ClF$_{3}$ over fluorinated rutile TiO$_{2}$(110) bearing F at 5.2 nm⁻² in terminal and 5.2 nm⁻² in bridging sites, undissociated, 0.87 molecules/nm² by HSE06-D3//r²SCAN+rVV10 (remark: not checked against measurements; depends on the slab's thickness; the surface is metastable, as it has a lower form) => adsorption energy, defined as E(adsorbate/surface) − E(surface) − E(free adsorbate) -0.28 eV
InCp adsorbed on α-cristobalite SiO2(101) with 4.9 single silanols per nm², coverage 0.61 per nm², intact by rev-vdW-DF2//r²SCAN+rVV10 (remark: the same calculation in r2SCAN+rVV10 missed its lab check) => adsorption energy, defined as E(adsorbate/surface) − E(surface) − E(free adsorbate) -0.56 eV
HN(CH$_{3}$)$_{2}$ on Si-terminated Mo$_{3}$Si(110) by r²SCAN+rVV10//rev-vdW-DF2 (remark: the same calculation in rev-vdW-DF2 missed its lab check) => energy of adsorption (negative = exothermic) -1.30 eV, formation energy relative to CH$_{4}$(g), NH$_{3}$(g) and H$_{2}$(g) 0.81 eV
TiBr$_{4}$ on clean CoSi$_{2}$(111) with a Si-Co-Si trilayer termination, undissociated, 0.91 molecules/nm² by vdW-DF2 (remark: not checked against measurements; partly dissociated, with a bond stretched by over 18%; at best metastable, as a reacted form is lower in r2SCAN+rVV10) => adsorption energy, defined as E(adsorbate/surface) − E(surface) − E(free adsorbate) -0.10 eV
RuCpEt(CO)2 adsorbed on bare RuO2(110), undissociated, 0.85 molecules/nm² by rev-vdW-DF2 (remark: the same calculation in r2SCAN+rVV10 missed its lab check) => adsorption energy, defined as E(adsorbate/surface) − E(surface) − E(free adsorbate) -1.67 eV
adsorbed HF on clean InAs(110), undissociated, 0.64 molecules/nm² by r²SCAN+rVV10 (remark: this method missed its lab check) => adsorption energy, defined as E(adsorbate/surface) − E(surface) − E(free adsorbate) -0.58 eV
MoCl$_{5}$/Cl/Si$_{0.5}$Ge$_{0.5}$(100)-(2×1) with 1 ML Cl, i.e. one Cl per surface dimer atom, undissociated, 0.82 molecules/nm² by rev-vdW-DF2//r²SCAN+rVV10 (remark: not checked against measurements; one random arrangement of the alloy) => adsorption energy, defined as E(adsorbate/surface) − E(surface) − E(free adsorbate) -0.35 eV
amorphous Si$_{3}$N$_{4}$ with 4.3 F and 4.3 NH per nm², with adsorbed H$_{2}$O, undissociated, 0.86 molecules/nm² by HSE06-D3//r²SCAN+rVV10 (remark: not checked against measurements; one small patch, and a learned potential made the glass; the surface is metastable, as it has a lower form; at best metastable, as a reacted form is lower in r2SCAN+rVV10) => adsorption energy, defined as E(adsorbate/surface) − E(surface) − E(free adsorbate) -0.60 eV
Ti(NMe2)4 adsorbed on hydroxylated hexagonal La2O3(0001), with 10.0 OH per nm², undissociated, 0.83 molecules/nm² by RPBE-D3//r²SCAN+rVV10 (remark: not checked against measurements; one of several forms of this termination; the surface is metastable, as it has a lower form) => adsorption energy, defined as E(adsorbate/surface) − E(surface) − E(free adsorbate) -1.28 eV
Al(iPr-amd)(CH3)2 adsorbed on Cu(111), iPr-amd: N,N'-diisopropylacetamidinate by RPBE//rev-vdW-DF2 (remark: the same calculation in rev-vdW-DF2 missed its lab check) => energy of adsorption (negative = exothermic) 0.58 eV, formation energy w.r.t. Al(s) + CH$_{4}$(g) + NH$_{3}$(g) + H$_{2}$(g) 9.19 eV
adsorbed SiH$_{2}$Br$_{2}$ on Si–Ti-terminated C54-TiSi$_{2}$(131) (lattice constants ordered a < b < c) by optB88-vdW//rev-vdW-DF2 (remark: the same calculation in rev-vdW-DF2 missed its lab check; an adsorbate has partly split; some starts fell apart, so it may be short-lived) => energy of adsorption (negative = exothermic) -2.01 eV, formation energy relative to HBr(g), SiH$_{4}$(g) and H$_{2}$(g) -3.58 eV
thiophene adsorbed on bare cubic TaN(100), distorted, coverage 0.65 per nm², intact by rev-vdW-DF2 (remark: the same calculation in r2SCAN+rVV10 missed its lab check; the thin slab distorts; the surface is metastable, as it has a lower form) => adsorption energy, defined as E(adsorbate/surface) − E(surface) − E(free adsorbate) -2.45 eV
F* on Al-terminated RuAl(100) (* = surface-bound atom) by optB88-vdW//rev-vdW-DF2 (remark: the same calculation in rev-vdW-DF2 missed its lab check) => energy of adsorption (negative = exothermic) -5.96 eV, E$_{f}$ (vs. HF(g), H$_{2}$(g)) -2.17 eV
SiMe4 adsorbed on Si(110), with one H on each top Si atom, coverage 0.80 per nm², intact by rev-vdW-DF2//r²SCAN+rVV10 (remark: not checked against measurements) => adsorption energy, defined as E(adsorbate/surface) − E(surface) − E(free adsorbate) -0.29 eV
HF on the fully Si–OH terminated 4H-SiC(0001) surface, undissociated, 1.02 molecules/nm² by r²SCAN+rVV10 (remark: not checked against measurements; an idealized termination) => adsorption energy, defined as E(adsorbate/surface) − E(surface) − E(free adsorbate) -0.53 eV
SiMe3(OMe) adsorbed on a free monolayer of MoS2, undissociated, 0.72 molecules/nm² by r²SCAN+rVV10 (remark: not checked against measurements) => adsorption energy, defined as E(adsorbate/surface) − E(surface) − E(free adsorbate) -0.43 eV